Computed values

| formula | symmetry | functional | remark | ΔHf [eV atom⁻¹] |
|---|---|---|---|---|
| La2RuZn3 | No. 166 | SevenNet-0 (machine-learned potential) | doubtful: it relaxed to a cell whose proportions differ from the given one's by over 8% | -0.31 |
| NaCO3 | R-3c | SevenNet-l3i5 (machine-learned potential) | - | -1.40 |
| ordered Ta1.5Nb2.5Pt | No. 38 | BEEF-vdW | - | -0.21 |
| Ca2InPN4 | No. 31 | HSE06 | doubtful: it includes the strain energy of another functional's geometry | -0.72 |
| In2Ga3AlNP5 | No. 8 | r2SCAN | - | -0.42 |
| Cs2HgPbS4 | No. 5 | PBEsol | - | -0.64 |
| Mg3S2Se | No. 9 | LDA | doubtful: it includes the strain energy of another functional's geometry | -1.41 |
| Sc2N | No. 186 | r²SCAN+D3(BJ) | - | -1.48 |
| Rh2Ni4In2BC | No. 139 | optB88-vdW | doubtful: it includes the strain energy of another functional's geometry | -0.13 |
| In2Al3N4Sb | R3m | PBEsol | - | -0.36 |
| TaW2NbP4 | No. 187 | mBEEF | - | -0.62 |
| InSn2 | No. 139 | r2SCAN | - | 0.15 |